Experiment gives NiSi (Pnma) a band gap of 0 eV (metallic, no gap). When nickel monosilicide (space group Pmmn, #59) is calculated with DFT (r2SCAN), the calculated band gap is 0.00 eV. When CuZr3Te6 (space group P21/m) is calculated with DFT (r2SCAN), the volume is 30.4 Å³/atom. We ran DFT (r2SCAN) on C54-titanium disilicide and found that its spin polarisation of the current, negative for the minority spin is 0.0 %. When Ga<sub>12</sub>PdY<sub>4</sub> (space group Im-3m, #229) is calculated with PBEsol, Reuss's bound at 300 K, the Reuss bulk modulus at 300 K by PBEsol is 82.3 GPa. When TiV4B4P3 (space group Amm2) is calculated with r2SCAN+rVV10, the net moment is 0.00 μB/atom. We ran r2SCAN+rVV10 on RbLaS2 (rubidium lanthanum sulfide) (space group R-3m) and found that its density is 3.94 g/cm³, its energy above competing phases is -144 meV/atom and its cohesive energy is 4.98 eV/atom. When ClLiS<sub>4</sub> (space group C2, #5) is calculated with r2SCAN+rVV10, the energy of formation is -0.62 eV/atom. As measured, KBrO3 (R3m) has a refractive index of 1.678 (trigonal, at 589 nm, in the basal plane). We ran HSE06, of the electrons alone, at long wavelengths on potassium bromate (space group R3m, #160) and found that its birefringence is 0.122 and its refractive index is 1.575. When O<sub>8</sub>P<sub>2</sub>ThYb (space group Pc, #7) is calculated with DFT (r2SCAN), the energy of formation is -3.17 eV/atom. We ran DFT (r2SCAN) on O<sub>3</sub>Sr<sub>2</sub>Tl<sub>2</sub> (space group R-3m, #166) and found that its energy of formation is -2.01 eV/atom. When CaZrH6 (space group Pm-3) is calculated with DFT (r2SCAN), the volume is 7.8 Å³/atom. When Hf<sub>2</sub>N<sub>2</sub>S (space group P-3m1, #164) is calculated with DFT (r2SCAN), the net moment is 0.00 μB/atom. We ran DFT (r2SCAN) on Ta3NiH4 (space group P4/mmm) and found that its net moment is 0.00 μB/atom. We ran DFT (r2SCAN) on Ca<sub>3</sub>Pb (space group Pm-3m, #221) and found that its width of the hyperbolic range of photon energy is 0.00 eV and its plasmonic quality −ε1/ε2 at 633 nm is 0.00. We ran DFT (PBEsol) on CdTb<sub>2</sub>Tl<sub>3</sub> (space group P3m1, #156) and found that its volume is 25.3 Å³/atom. When CsCl-type CaTl (space group Pm-3m) is calculated with r2SCAN, for the best-conducting or the mean polarisation, the energy of the lowest plasmon for the best-conducting or the mean polarisation is 10.53 eV.